Calculated properties

Compound	Method	Remark	Shortest Ru–Al bond length between adsorbate and surface [Å]	Shortest bond from adsorbate Ru to surface Ru [Å]	Shortest H–Ru bond length between adsorbate and surface [Å]	d$_{max}$(Ru-P) within the adsorbate [Å]	d$_{max}$(F-P) within the adsorbate [Å]	Ru–H bond length in the adsorbate [Å]
RuH(PF$_{3}$)$_{3}$(ads) on RuAl(110) with Al/Ru termination	rev-vdW-DF2	some starts fell apart, so it may be short-lived	2.61	2.95	1.78	2.21	1.61	1.86